Computed values

crystal, symmetry, case, functional, result
trigonal CdHg2Zn3Te6, "P31m, #157", -, MACE-MPA-0 (machine-learned potential), B_0 39 GPa
Nb6CN2, -, "slab cut parallel to the (10-10) plane, ~9 Å thick, indexed on the ordered crystal's axes", LDA, "near-Fermi-level density of states (DOS, window half-width ≈ 0.2 eV) 0.695 states/eV per atom"
monoclinic CoNi2Cu5, "Pm, #6", "neutral antisite Ni on the Cu sublattice (Ni_Cu) (next to 11 Cu and 1 Ni), cell size N_atoms = 32", r2SCAN, "near-Fermi-level density of states (DOS, window half-width ≈ 0.4 eV) 0.686 states/eV per atom; spin polarization P close to the Fermi level -49.08 %; net spin magnetization integrated over the cell 11.71 μ_B; maximum site-projected spin moment 2.029 μ_B"
trigonal Ba3Rh2BiO9, "P-3m1, #164", "neutral C in an interstitial position (C_i), cell size N_atoms = 30", LDA, net spin magnetization integrated over the cell 2 μ_B; maximum site-projected spin moment 0.629 μ_B
MnRu5Al4, P4/mmm, "(110) surface, 6.3 Å film", r2SCAN, net spin moment 0.30 μB per atom
tetragonal W2Ir3Zn, "P4/mmm, #123", "Cd replacing Zn (Cd_Zn), 1 of 4 replaced", PBEsol, energy of substitution 0.99 eV
trigonal Ca2Pd6Sn, "P-3m1, #164", "(0001) face, 11.9 Å thin film", HSE06, "near-Fermi-level density of states (DOS, window half-width ≈ 0.2 eV) 0.187 states/eV per atom"
rhombohedral Ti2NAs, "R3m, #160", "(11-20) face, 9.4 Å thin film", PBEsol, γ_surf 2.08 J/m²
CaZrO3 (calcium zirconium trioxide), -, "slab cut parallel to the (010) plane, ~10 Å thick, indexed on the ordered crystal's axes", mBEEF, "calculated direct gap E_g,dir 2.013 eV"
tetragonal Y5InGa2, "I4/mcm, #140", "neutral Y vacancy (V_Y) (4-fold site), cell size N_atoms = 32", r2SCAN+D3(BJ)-ATM, "near-Fermi-level density of states (DOS, window half-width ≈ 0.4 eV) 0.776 states/eV per atom"
Ca2CuGa3Al4, C222, "In substituting for Ga (5-fold site), 1 in 9", r2SCAN, cell parameter a 5.942 angstrom; b-axis length 5.948 angstrom; length of lattice vector c 11.08 angstrom; average bond length at the dopant site (5 nearest neighbors) 2.739 angstrom; ΔV/V (per-atom volumes) 1.889 %
orthorhombic TlIn3Cu2Cl4Br4, "Amm2, #38", -, OFR2, calculated band gap 0.00 eV